Computed values

Formula, Space group, System, Theory, Volume per atom [A^3/atom]
Sc3TaO7, C2221, -1% biaxial strain in the (001) plane, MACE-MPA-0 (machine-learned potential), 11.8